First-principles data

gaseous ZrF(OH)3; PBE0-D3(BJ); d(Zr-F), centre to ligand: 1.917 Å; d(Zr-O), centre to ligand: 1.921 Å; IAO atomic charge at the Zr center: 1.76 e; central-atom Zr charge from Bader charge analysis: 2.72 e